First-principles data

Task: estimate the HSE06@PBE result for the GeSiN$_2$O(001) surface [No. 4] (4.8 Å thick film).
Answer: conduction band minimum below the vacuum level 3.54 eV

Q: What does r2SCAN give for the (10-10) surface of ThRh2 [P63/mmc] (12.1 Å film)?
A: The γ$_{surf}$ is 1.63 J m-2.

Q: What does PBEsol give for the TaSnS$_2$(11$\bar{2}$0) surface [No. 194] (4.9 Å thick film)?
A: The density of states within about 0.2 eV of the Fermi energy is 0.418 states/eV per atom.

Q: What does LDA give for silver at the magnesium position (site 2 of 2) in ordered Mg$_{0.4}$Hg$_{0.2}$Zn$_{0.4}$Te [No. 8] (site fraction 1/6) (remark: doubtful)?
A: The M$_{tot}$ per cell is 0.036 μ_B and the maximum local spin moment is 0.003 μ_B.

Q: What does revPBE+D3(BJ) give for the hexagonal Rb$_3$Sb(0001) surface (22.3 Å thick film) (remark: doubtful: it includes the strain energy of another functional's geometry)?
A: The γ$_{surf}$ is 0.27 J m-2.

Q: What does PET-OMat-S+D3(BJ) (machine-learned potential) give for GaAl4AsSb4 [P1] (remark: without LO-TO splitting)?
A: The highest-frequency Γ mode without LO–TO splitting is 345 1/cm.

Task: estimate the PBE result for a neutral Bi-on-Mn antisite in a sheet of MnBi2Te4 (28-atom cell) (remark: doubtful: the moment doesn't fit the electron count, so bands are partly filled on this k-mesh).
Answer: M$_{tot}$ per cell 15.46 μ_B and maximum local spin moment 4.503 μ_B

Q: What does SCAN give for hafnium at the lanthanum position in CaCu5-type LaCu$_5$ [No. 191] (Hf doping level: 25%)?
A: The density of states within about 0.4 eV of the Fermi energy is 0.558 states/eV per atom.

Q: What does PBEsol give for the (001) surface of Nb [Im-3m] (13.2 Å film) (remark: doubtful: it includes the strain energy of another functional's geometry)?
A: The γ$_{surf}$ is 2.53 J m-2.
As measured, Nb (Im-3m) has a mean surface energy of 2.1 J/m² (high temperature, printed temperature unit doubtful).

Q: What does r2SCAN+rVV10 give for ordered Sn$_{0.5}$Ge$_{0.5}$Se$_{0.5}$Te$_{0.25}$S$_{0.25}$ [No. 6]?
A: The cell volume per atom is 26.1 Å3/atom.

Q: What does PBEsol give for CsKAgBiI$_2$Br$_4$ [No. 119]?
A: The density is 4.748 g/cm3, the mean nearest-neighbour (NN) spacing is 3.033 angstrom, the lattice constant a is 7.923 angstrom, the lattice parameter c is 11.84 angstrom, the mean Br–neighbor distance (2 nearest neighbors) is 2.801 angstrom and the mean I–neighbor distance (2 nearest neighbors) is 2.959 angstrom.

Task: estimate the LDA result for the (100) surface of lautite (CuAsS) [Pnma] (22.3 Å film).
Answer: mean nearest-neighbour (NN) spacing 2.233 angstrom, film thickness (nucleus to nucleus) 20.68 angstrom and closest atom–atom distance 2.177 angstrom